DFT results

pair of neutral Ni and Ba atoms in vacuum, different orbitals for different spins, lowest state found
functional: scalar-relativistic MP2
remark: unlike r2SCAN's
net number of unpaired spins (0.6 Å apart): 2

O vacancy (V_O) in an MIM stack of amorphous Al2O3 with Ru(0001) electrodes, amorphous Al2O3 region, 7.5 Å away from the last atomic plane of the electrode at interface 2, bonded to 3×Al, 10.5×10¹³ cm⁻²
functional: LAK
remark: one site in one model; the charge is unsure
charge state at the electrode's Fermi level: 2 e

gaseous RuS, name: ruthenium monosulfide
functional: ωB97M-V without VV10//ωB97X-D3(BJ)
dipole moment: 4.56 D

unsupported 8-cation-layer (011) slab cleaved from ferroelectric o-ZrO2 (Pca21), polar along c, each face carrying 3 H2O per 38 Å² cell, with 1 H⁺ fewer on the positive face and 1 more on the negative face
functional: one-shot HSE06 on r²SCAN+rVV10 orbitals and geometries
remark: not checked against measurements
surface energy (mean of both faces, relative to the crystal and free H2O at 0 K): -0.07 J/m2
energy relative to the bulk monoclinic (P21/c) phase and free H2O at 0 K: 42.6 meV per cation
energy of the crystal that it was cut from relative to the bulk monoclinic (P21/c) phase: 62.4 meV per cation

wurtzite GaN with 33.3% Gd on the cation sublattice, (0001) monodomain film, in-plane biaxial strain -3%, a single quasi-random Ga32Gd16N48 configuration
functional: DFT (LDA)
remark: the same calculation in r2SCAN+rVV10 missed its lab check
piezoelectric constant d33,f of a clamped film (along its normal): 2.64 pm/V

amorphous In-Ga-O with In:Ga = 1:1, O atom (neighbours Ga at 1.84 Å (which has 4 O), Ga at 1.92 Å (4 O), In at 2.25 Å (6 O); 2.44 Å from the defect) at interstitial H (charge -1; as H on metal; nearest metals Ga at 1.6 Å, Ga at 2.5 Å, Ga at 2.5 Å, In at 2.9 Å and Ga at 3.2 Å)
functional: DFT-r2SCAN
remark: such values missed their lab check; a learned potential made the glass; usually not the lowest form at this charge
quadrupole coupling C_Q of ¹⁷O: 3.68 MHz
field-gradient asymmetry η: 0.57

amorphous Al2O3 bearing 7.2 fluorine atoms per square nanometer, surface Al atom (bonded to 2 F and O, and to F of the adsorbate; 0.1 Å above the adsorbate-free surface's top heavy atom) beside reacted SiF4 (split into F3Si (on Al, F and O) and F (on Al)), adsorbed at an areal density of 0.90/nm²
functional: HSE06 ΔSCF on r²SCAN+rVV10 geometries
remark: its lab check passed, but had no case like this; one small patch, and a learned potential made the glass; the surface is metastable, as it has a lower form; other products may be lower
core-level Al 2p3/2 binding-energy shift (relative to the substrate's own line): -0.10 eV

anatase TiO2 co-doped with 2 Y on Ti and 2 F on O sites per 8 formula units, lowest-energy configuration found, zero stress
functional: r²SCAN+rVV10
remark: this method missed its lab check; the rutile cell is partly reconstructed; the anatase cell is partly reconstructed; these methods wrongly put other TiO2 phases below rutile
energy relative to the rutile phase: -129.0 meV per formula unit

Si at a Ru site of the [-111] Σ7 (321) symmetric tilt grain boundary in RuAl with the CsCl structure, substituted for Ru where the boundary is most open, one solute atom per 1.00 nm² of grain boundary
functional: DFT-r2SCAN
remark: not checked against measurements
segregation energy from a substitutional site in bulk RuAl (negative if bound): -0.13 eV

fluorinated (-111)-oriented slab of monoclinic HfO2 with 18.3 × 10¹⁴ fluorine atoms per cm², ligand transfer F* + AlCl(CH3)2 → CH3* + AlFCl(CH3), which hands CH3 to a top Hf atom (originally bonded to 5 F and 3 O; already with 1 CH3 in place of as many F), 1.31 nm² surface cell
functional: ωB97M-V//r²SCAN+rVV10
remark: not checked against measurements; a surface atom is also pulled from its site; the starting surface has a lower form; the surface is metastable, as it has a lower form
reaction energy (from the separated reactants to the adsorbed products, before desorption): -0.98 eV

Si, diffusion of interstitial B, path: the lowest for long-range travel, charge +1
functional: DFT-r2SCAN
migration barrier: 0.74 eV

bare TiSi2 (C54) (001), full inhibitor layer of butanethiol (bound by BuSH → C4H9S* + H*), 1.57 nm² surface unit cell, packing density 5.1 molecules/nm²
functional: RPBE//r²SCAN+rVV10
remark: r2SCAN+rVV10 missed its lab check on layers' densities and losses; the slab has a lower form
mean reaction energy per molecule: -0.41 eV
reaction energy of putting back the most weakly held molecule: 0.33 eV

In-Ga-Zn oxide (amorphous, 1:2:1 metal atomic ratio), O atom (bonded to 1 In, 1 Ga and 1 Zn; to 1 In, 2 Ga and 1 Zn without the defect; 2.27 Å from the defect) at an O vacancy (charge +2; the missing O was bonded to 1 Ga and 3 Zn; nearest metals Zn at 2.2 Å, Zn at 2.4 Å, Ga at 2.7 Å, Zn at 2.9 Å and In at 3.5 Å)
functional: DFT-r2SCAN
remark: not checked against measurements; a learned potential made the glass; without the cell's charged background, about 0.2 eV higher per unit of positive charge; with the core hole its sign may differ
initial-state O 1s binding-energy shift (relative to its element's mean in the defect-free film): -0.60 eV
initial-state O 1s binding-energy shift (relative to the same atom without the defect): -0.20 eV

bare Si(100), with buckled dimers (p(2×2)) versus amorphous SiO2 with 4.1 OH per nm², initial uptake of (tert-butyl)phosphine with no inhibitor, precursor at 10 Pa
functional: transition-state theory on optB88-vdW//r²SCAN+rVV10 (no better than guessing on published processes)
remark: r2SCAN+rVV10 missed its lab check on sticking probabilities; first steps on ideal surfaces, not a film's selectivity; one patch of a glass that a learned potential made; the limits are for a further step that takes 1 s or no time; the slab has a lower form; this approach missed its lab check on selectivity; uptake on SiO2 may be too low; uptake on bare Si may be too low
lower limit of log10 of the uptake rate on bare Si over that on SiO2 (400 °C): 15.3
lower limit of log10 of the uptake rate on bare Si over that on SiO2 (500 °C): 12.5
lower limit of log10 of the uptake rate on bare Si over that on SiO2 (600 °C): 12.2
upper limit of log10 of the uptake rate on bare Si over that on SiO2 (400 °C): 18.7
upper limit of log10 of the uptake rate on bare Si over that on SiO2 (500 °C): 16.9
upper limit of log10 of the uptake rate on bare Si over that on SiO2 (600 °C): 15.5

c-AsB, substitutional H on the As site, neutral, H relaxed off-center
functional: DFT-HSE06
remark: from a small supercell, whose images affect the defect strongly
on-site force constant of H (softest direction): 2.8 eV/Å²
on-site force constant of H (intermediate direction): 2.8 eV/Å²
on-site force constant of H (stiffest direction): 25.1 eV/Å²

reaction chain-C6* → CCCCC* + C* on Al/Rh-terminated RhAl(110), chain-C6: a chain of bare carbon atoms
functional: harmonic transition-state theory on rev-vdW-DF2
remark: this method missed its lab check on barriers
log10 of the forward rate constant in s⁻¹ (200 °C): -13.2
log10 of the forward rate constant in s⁻¹ (300 °C): -8.7
log10 of the forward rate constant in s⁻¹ (400 °C): -5.6
log10 of the backward rate constant in s⁻¹ (300 °C, per site at unit coverages): 2.7